Calculated properties

HfMoN2 (space group P-6m2); r²SCAN; DOS within ~0.2 eV of EF: 0.242 states/eV per atom; average vF: 2.396 10⁵ m/s
CoAuSb4 (space group C2/m); LDA; DOS within ~0.2 eV of EF: 0.575 states/eV per atom
Ta2N3 (space group P-3m1); GGA-PBEsol; DOS within ~0.2 eV of EF: 0.370 states/eV per atom
Li3Sn2Bi2 (space group C2/m); GGA-PBE; DOS within ~0.2 eV of EF: 0.391 states/eV per atom
Pt3Se4S2 (space group R3); PBE+D3(BJ) (remark: doubtful); DOS within ~0.2 eV of EF: 0.167 states/eV per atom
Mn2AlNbS6 (space group R3); GGA-PBE; DOS within ~0.2 eV of EF: 0.327 states/eV per atom; spin polarization ratio near the Fermi energy: -84.78 %; highest spin magnetic moment among all atomic sites: 3.855 Bohr magnetons
CoNiB2 (space group P21/m), -0.8% uniaxial strain along [001]; LDA (remark: doubtful: the average over energy may be far from the value at the Fermi level itself, and can even change the other way); DOS within ~0.2 eV of EF: 0.468 states/eV per atom
1T-TiTe2 (space group P-3m1), +2.4% uniaxial strain along [1-100], other dimensions held; PBE+D3(BJ); DOS within ~0.2 eV of EF: 0.476 states/eV per atom; average vF: 4.339 10⁵ m/s; energy difference ΔE with respect to the unstrained lattice: 3.799 meV/atom; uniaxial tensile stress (negative in compression): 2.057 GPa
TiMo3CN3 (space group P3m1), +1.12% shear strain between [1-100] and [0001]; GGA-PBEsol; DOS within ~0.2 eV of EF: 0.310 states/eV per atom; energy difference ΔE with respect to the unstrained lattice: 0.962 meV/atom; σ_shear: 2.780 GPa
PtCoAl4 (space group P4/mmm); LDA; DOS within ~0.2 eV of EF: 0.470 states/eV per atom
rock-salt GaAs (space group Fm-3m); GGA-PBEsol; DOS within ~0.2 eV of EF: 0.543 states/eV per atom; average vF: 9.713 10⁵ m/s
L11 PtCu (space group R-3m), +2% uniaxial strain along [0001], other dimensions held; WC; DOS within ~0.2 eV of EF: 0.440 states/eV per atom; average vF: 7.289 10⁵ m/s